Calculated properties

crystal; case; method; remark; result
P-stacked bilayer of GaSe-type AlTe on the sliding path AbbA/BccB → AbbA/CaaC; stacking listed bottom to top, anions in uppercase; LDA; "not checked against measurements; the LDA lacks long-range dispersion"; interlayer E_bind 8.99 meV/Å^2
amorphous ternary oxide containing gallium and zinc in a mole ratio of 1 to 5; O atom (bonded to 4 Zn at 1.96 to 2.03 Å) (the lower in coupling of 2 such), pristine, quenched model 3; r2SCAN with semicore states; "such values missed their lab check; a learned potential made the glass"; ¹⁷O QCC (C_Q) -1.16 MHz